Computed values

cubic InP [#216], triaxial tension, σ_1 = σ_2 = σ_3 / HSE06 on r²SCAN geometries (remark: not checked against measurements) / σ_ideal in hydrostatic tension (est. at r2SCAN ε_peak) 10.7 GPa